Simulation summary

rock-salt UAs(001) surface, slab thickness = 11.4 Å by DFT (PBEsol) => work function Φ 3.79 eV
Sc<sub>2</sub>Ru<sub>3</sub>In(100) surface (Cmmm, #65), slab thickness = 8.8 Å by r2SCAN+D3(BJ)-ATM => work function Φ 4.33 eV
NbPt<sub>3</sub>, film, in (100) orientation,, around 9 Å in thickness by HSE06 hybrid DFT => work function Φ 5.00 eV
VRh<sub>8</sub>, film, in (100) orientation,, around 8 Å thick, {110} surface in the parent cubic setting, substitutional Co on the outermost Rh sites by DFT-LDA (remark: doubtful) => work function Φ 4.44 eV
Bi<sub>2</sub>SbGaTe<sub>6</sub>, As substituting for Te (AsTe) (site 5 of 6) in a sheet, site fraction 1/12 by optPBE-vdW (remark: doubtful) => work function Φ 5.36 eV
GeSb<sub>2</sub>Te<sub>4</sub>, neutral Ge monovacancy (VGe) in a sheet, supercell of 28 atoms by DFT (PBEsol) (remark: doubtful) => work function Φ 5.27 eV
RhPt, (10-11) film, about 9 Å thick ({533} on the underlying cubic axes), with Ag for the outermost Pt by OFR2 => work function Φ 4.73 eV
CaZrIr<sub>2</sub>(110) surface (P4/mmm, #123), slab thickness = 6.8 Å by HSE03 => work function Φ 3.79 eV
ScCr<sub>2</sub>Te<sub>4</sub>(001) surface (C2/m, #12), slab thickness = 18.4 Å by HSE06 hybrid DFT (remark: doubtful: this k-mesh is coarse for a metal) => work function Φ 5.05 eV
NiGe<sub>4</sub>(101) surface (P4/nbm, #125), slab thickness = 7.6 Å by DFT (PBEsol) => work function Φ 4.42 eV
Sc<sub>3</sub>Rh(100) surface (Pnma, #62), slab thickness = 9.8 Å by HSE06 hybrid DFT => work function Φ 3.16 eV
alpha-Ta(311) surface, slab thickness = 6.4 Å by HSE06 hybrid DFT => work function Φ 3.92 eV; vs expt.: Ta (A2, Im-3m): work function = 4.1 eV